DFT results

transition-state theory on PBEsol run on individual Mn atom on the (10-10) surface of Ru (remark: the same calculation in r2SCAN+rVV10 missed its lab check on barriers; only a scale, as the barrier is under 3 kT) finished: rate per path of hopping in the easiest direction (400 °C) = 3.1e+11 s⁻¹